DFT results

rhombohedral Ni3C, (10-10) in-plane biaxial strain of +2% / LDA / DOS within ~0.2 eV of E_F: 0.649 states/eV per atom / strain-induced change in total energy: 6.250 meV atom⁻¹ / average in-plane stress (tensile positive): 5.479 GPa
YPd2Al (P6_3/mmc), shear strain of +2.25% between the [11-20] and [1-100] directions / r2SCAN+SOC / DOS within ~0.2 eV of E_F: 0.549 states/eV per atom / strain-induced change in total energy: 0.885 meV atom⁻¹ / τ: 0.732 GPa